GaZr31N32 in Pm-3m, #221 | r2SCAN | magnetic moment per atom: 0.00 μB/atom
AgHg2GaSe4 in I-42m, #121 | HSE06+D3 | magnetic moment per atom: 0.00 μB/atom
Mn2GeO4 in Pnma | r2SCAN+U | magnetic moment per atom: 0.00 μB/atom
Hg8Zn7CrO16 in R-3m, #166 | r2SCANh (remark: the magnetic order is undecided) | magnetic moment per atom: 0.00 μB/atom
BaMg2Si2O7 in C2/c, #15 | r2SCAN | magnetic moment per atom: 0.00 μB/atom
Sc3V2Si3 in P63/mcm, #193 | r2SCAN | magnetic moment per atom: 0.00 μB/atom
AgBe15Ge16P32 in P-4, #81 | r2SCAN | magnetic moment per atom: 0.00 μB/atom
Pt2SnTe3 in P-3m1, #164 | r2SCAN+rVV10 | magnetic moment per atom: 0.00 μB/atom